Calculated properties

- GaRu2Al intermetallic (Fm-3m), constrained to the GaNi2Al lattice: r2SCAN DOS within ~0.2 eV of E_F 0.668 states/eV per atom, mean Fermi velocity ⟨v_F⟩ 5.931 10⁵ m/s, modulus of rigidity (Hill average) 168.3 GPa, polycrystalline Young's modulus (Hill) 440.1 GPa, elastic stiffness constant C11 546.8 GPa, elastic stiffness constant C12 298.4 GPa
- VHfSiN (R3m), constrained to the TiHfSiN lattice: PBEsol DOS within ~0.2 eV of E_F 0.832 states/eV per atom, mean Fermi velocity ⟨v_F⟩ 3.145 10⁵ m/s
- platinum silicide PtSi (P6_3mc): r2SCAN DOS within ~0.2 eV of E_F 0.290 states/eV per atom, mean Fermi velocity ⟨v_F⟩ 10.20 10⁵ m/s, modulus of rigidity (Hill average) 11.07 GPa, polycrystalline Young's modulus (Hill) 32.18 GPa, energy relative to the Pnma phase 275.2 meV/atom, isotropic Poisson ratio (VRH) 0.454
- hafnium molybdenum sulfide HfMoS4, 2D sheet, biaxial in-plane strain ε = +0.75%: PBEsol DOS within ~0.2 eV of E_F 0.524 states/eV per atom, strain energy 1.353 meV/atom, average in-plane stress (tensile positive) 1.014 N/m
- Pt2Ni2SiGe3 (Pm), -3% (001) biaxial strain: PBEsol DOS within ~0.2 eV of E_F 0.374 states/eV per atom, strain energy 20.91 meV/atom, direction-averaged in-plane stress σ_ip (positive for tension) -7.823 GPa
- V3S2Se4, 2D sheet, constrained to the Sn3S2Se4 lattice: PBEsol DOS within ~0.2 eV of E_F 0.827 states/eV per atom, near-E_F spin polarization 61.97 %, maximum atom-resolved spin moment 1.493 Bohr magnetons
- tantalum carbide TaC (R3m): r2SCAN DOS within ~0.2 eV of E_F 0.324 states/eV per atom, mean Fermi velocity ⟨v_F⟩ 3.157 10⁵ m/s
- half-Heusler LiInSn: PBE (remark: doubtful) DOS within ~0.2 eV of E_F 0.072 states/eV per atom
- GaGe2SbTe5 (P3m1): LAK DOS within ~0.2 eV of E_F 0.271 states/eV per atom
- Ru2Ge (P63/mmc), at 4.5 GPa: r²SCAN+rVV10 DOS within ~0.2 eV of E_F 0.922 states/eV per atom, near-E_F spin polarization -50.47 %, maximum atom-resolved spin moment 1.155 Bohr magnetons
- K2Mg3Ga3 intermetallic (R3m): PBE+D3 DOS within ~0.2 eV of E_F 0.307 states/eV per atom
- FeCo intermetallic (Pm-3m), constrained to the BeCo lattice: PBEsol DOS within ~0.2 eV of E_F 1.327 states/eV per atom, mean Fermi velocity ⟨v_F⟩ 3.187 10⁵ m/s, near-E_F spin polarization -22.46 %, maximum atom-resolved spin moment 2.105 Bohr magnetons [observed: unstrained Fe0.5Co0.5 (alloy): ordered moment = 2.9 μB (for Fe, neutron diffraction)]
- molybdenum niobium sulfide MoNbS4 (P-6m2): PBE DOS within ~0.2 eV of E_F 0.429 states/eV per atom
- CdGe2SnO5 (P3m1): r²SCAN+rVV10 DOS within ~0.2 eV of E_F 0.082 states/eV per atom
- ruthenium platinum nickel germanide RuPtNi2Ge4 (Pm), -0.75% (010) biaxial strain: LDA DOS within ~0.2 eV of E_F 0.399 states/eV per atom, direction-averaged in-plane stress σ_ip (positive for tension) -0.996 GPa
- vanadium iron oxide V2FeO6, 2D sheet: PBEsol DOS within ~0.2 eV of E_F 0.681 states/eV per atom, near-E_F spin polarization -48.83 %, maximum atom-resolved spin moment 3.117 Bohr magnetons